Calculated properties

1. NaAuCo2O4 (C2/m): DFT (PBEsol) (remark: doubtful: the cell and its end members may not have kept one structure) ΔH_mix relative to AuCoO2 (P63/mmc) and NaCoO2 (P63/mmc) 93.73 meV atom⁻¹